According to r²SCAN, tetragonal YAl2Ge (P4/mmm) has a permittivity at 633 nm (ε1) of -10 and a permittivity at 633 nm (ε2) of 24.

At the r²SCAN level, monoclinic Cu3Au2 (C2/m) shows a permittivity at 633 nm (ε1) of -9.7 and a permittivity at 633 nm (ε2) of 9.0.

At the r²SCAN level, orthorhombic Mg2CuZn (Cmcm) shows a permittivity at 633 nm (ε1) of -30 and a permittivity at 633 nm (ε2) of 25.

According to r²SCAN, tetragonal Nb3Ru5B2 (P4/mbm) has a permittivity at 633 nm (ε1) of 26 and a permittivity at 633 nm (ε2) of 32.

According to r²SCAN, orthorhombic Lu3Ir2Ge3 (Cmcm) has a permittivity at 633 nm (ε1) of 2.1 and a permittivity at 633 nm (ε2) of 16.

At the r²SCAN level, orthorhombic YbPdAl (Pnma) shows a permittivity at 633 nm (ε1) of -4.3 and a permittivity at 633 nm (ε2) of 19.

According to r²SCAN, hexagonal BaRh6SiSb3 (P-6m2) has a permittivity at 633 nm (ε1) of 4.0 and a permittivity at 633 nm (ε2) of 21.

According to r²SCAN, rhombohedral LaNiCu2Al4 (R-3m) has a permittivity at 633 nm (ε1) of 0.93 and a permittivity at 633 nm (ε2) of 19.

At the r²SCAN level, tetragonal La2Ag3ZnAl4 (P-4m2) shows a permittivity at 633 nm (ε1) of -0.21 and a permittivity at 633 nm (ε2) of 19.

According to r²SCAN, orthorhombic Sr3In2Ga3 (Cmcm) has a permittivity at 633 nm (ε1) of 3.5 and a permittivity at 633 nm (ε2) of 26.

According to r²SCAN, rhombohedral BaPd2PtGa4 (R-3m) has a permittivity at 633 nm (ε1) of -7.0 and a permittivity at 633 nm (ε2) of 15.

At the r²SCAN level, orthorhombic Pd6Cu5Sb (Cmmm) shows a permittivity at 633 nm (ε1) of -6.4 and a permittivity at 633 nm (ε2) of 18.

According to r²SCAN, Ti8Sn2C3N3 (P-3m1) has a permittivity at 633 nm (ε1) of -4.7 and a permittivity at 633 nm (ε2) of 27.

According to r²SCAN, monoclinic La2AgAu (P21/m) has a permittivity at 633 nm (ε1) of -8.3 and a permittivity at 633 nm (ε2) of 14.

At the r²SCAN+rVV10 level, CaLa4P5 (Immm) shows a permittivity at 633 nm (ε1) of 4.9 and a permittivity at 633 nm (ε2) of 5.8.

According to r²SCAN, tetragonal NbRh4In3 (I4/mmm) has a permittivity at 633 nm (ε1) of 11 and a permittivity at 633 nm (ε2) of 30.

At the r²SCAN level, orthorhombic TiV4Ga (Cmmm) shows a permittivity at 633 nm (ε1) of 1.5 and a permittivity at 633 nm (ε2) of 22.

According to r²SCAN, hexagonal Ni (P63/mmc) has a permittivity at 633 nm (ε1) of -16 and a permittivity at 633 nm (ε2) of 25.

At the r²SCAN level, Zr8Co2Pd (C2/m) shows a permittivity at 633 nm (ε1) of -0.10 and a permittivity at 633 nm (ε2) of 23.

At the r²SCAN level, orthorhombic La2Pt3 (Immm) shows a permittivity at 633 nm (ε1) of 2.5 and a permittivity at 633 nm (ε2) of 15.

At the r²SCAN level, C15 LaPt2 (Fd-3m) shows a permittivity at 633 nm (ε1) of -3.5 and a permittivity at 633 nm (ε2) of 24.

At the r²SCAN level, monoclinic Cu2Si (C2/m) shows a permittivity at 633 nm (ε1) of -6.0 and a permittivity at 633 nm (ε2) of 24.

At the r²SCAN level, Ca4AuGa (C2/c) shows a permittivity at 633 nm (ε1) of -9.1 and a permittivity at 633 nm (ε2) of 11.

At the r²SCAN level, hexagonal ordered Mg2PdIn0.5Ga0.5 (P-6m2) shows a permittivity at 633 nm (ε1) of -5.2 and a permittivity at 633 nm (ε2) of 21.

At the r²SCAN level, orthorhombic Mg6ZnSb (Amm2) shows a permittivity at 633 nm (ε1) of -24 and a permittivity at 633 nm (ε2) of 33.

At the r²SCAN level, cubic Y4Pd12Al (Im-3m) shows a permittivity at 633 nm (ε1) of 5.9 and a permittivity at 633 nm (ε2) of 26.

According to r²SCAN, tetragonal LaIn3 (I4/mmm) has a permittivity at 633 nm (ε1) of -17 and a permittivity at 633 nm (ε2) of 25.

At the r²SCAN level, tetragonal Nb14MoIn (P4/mmm) shows a permittivity at 633 nm (ε1) of -11 and a permittivity at 633 nm (ε2) of 25.

At the r²SCAN level, AgAu3Zn5 (P63/mcm) shows a permittivity at 633 nm (ε1) of -24 and a permittivity at 633 nm (ε2) of 18.

According to r²SCAN, NbPdCu (I4mm) has a permittivity at 633 nm (ε1) of -13 and a permittivity at 633 nm (ε2) of 21.

At the r²SCAN level, tetragonal Rh12Si5 (I4/m) shows a permittivity at 633 nm (ε1) of -7.2 and a permittivity at 633 nm (ε2) of 23.

According to r²SCAN, Sc2Ni4GaSi3 (P-4m2) has a permittivity at 633 nm (ε1) of -1.1 and a permittivity at 633 nm (ε2) of 11.